First-principles data

dried amorphous SiO2, with strained, exposed Si and 1.4 free OH per nm², reaction Si3H8 → SiH(SiH3)2* + H* (opening one of the surface's Si-O bonds), 1.45 nm² cell, gas at 10 Pa / transition-state theory on HSE06-D3(BJ)//r2SCAN+rVV10 (remark: r2SCAN+rVV10 missed its lab check on sticking probabilities; one patch of a glass that a learned potential made; the slab has a lower form) / Arrhenius activation energy of the reaction from the adsorbed state at 250 °C: 0.50 eV / common logarithm of the forward reaction rate coefficient (per second, from the adsorbed state) at 250 °C: 6.8 / log10 of the backward rate constant (s⁻¹) at 250 °C: -3.9 / log10 of the site-normalized forward reaction rate in s⁻¹ at 250 °C, treating the reaction as irreversible: 0.1
bare Mo(110), reaction Mo(NtBu)2(NMe2)2 → Mo(NtBu)(NMe2)2* + NtBu* (Mo(NtBu)2(NMe2)2 = bis(tert-butylimido)bis(dimethylamido)molybdenum) at a full inhibitor layer of (dimethylamino)trimethylsilane (bound by SiMe3(NMe2) → SiC5H14N* + ½ H2; 2.0 per nm²), less one molecule per cell,, 1.54 nm² cell, gas at 10 Pa / transition-state theory on r2SCAN+rVV10 (remark: not checked against measurements; the inhibitors move aside, over an unknown barrier; with estimated vibrations) / Arrhenius activation energy of the reaction from the adsorbed state at 250 °C: 0.51 eV / log10 of the attempt frequency for reaction from the adsorbed state in s⁻¹ at 250 °C: 13.1 / common logarithm of the forward reaction rate coefficient (per second, from the adsorbed state) at 250 °C: 8.2 / log10 of the backward rate constant (s⁻¹) at 250 °C: 7.0 / log10 of the site-normalized forward reaction rate in s⁻¹ at 250 °C, treating the reaction as irreversible: 4.1
amorphous Al2O3 with 7.2 OH/nm², reaction O-H* + Mo(NtBu)2(NMe2)2 → O-Mo(NtBu)2(NMe2)* + HNMe2 (Mo(NtBu)2(NMe2)2 = bis(tert-butylimido)bis(dimethylamido)molybdenum) at a full inhibitor layer of acetylacetone (enol) (bound by Hacac + OH* → C5H7O2* + H2O; 3.6 per nm²), supercell area 1.11 nm², p_gas = 10 Pa / transition-state theory on rev-vdW-DF2//r2SCAN+rVV10 (remark: not checked against measurements; a surface atom is drawn up, over an unknown barrier; an unconfirmed saddle; crowded by its periodic images; one patch of a glass that a learned potential made; the slab has a lower form; with estimated vibrations) / Arrhenius activation energy of the reaction from the adsorbed state at 250 °C: 1.57 eV / common logarithm of the forward reaction rate coefficient (per second, from the adsorbed state) at 250 °C: -5.1
clean TiN(100), reaction Mo(cht)(CO)3 → C10H7MoO3* + H* (by C-H scission, on the surface's metal atoms; Mo(cht)(CO)3 = tricarbonyl(cycloheptatriene)molybdenum) at a full inhibitor layer of acetic acid (bound by AcOH → C2H3O2* + ½ H2; 5.6 per nm²), supercell area 1.78 nm², p_gas = 10 Pa / transition-state theory on optB88-vdW//r2SCAN+rVV10 (remark: not checked against measurements; from a constrained structure, not a true saddle; with estimated vibrations) / Arrhenius activation energy of the reaction from the adsorbed state at 250 °C: 3.91 eV / common logarithm of the forward reaction rate coefficient (per second, from the adsorbed state) at 250 °C: -26.9 / log10 of the reactive sticking probability at 250 °C: -38.7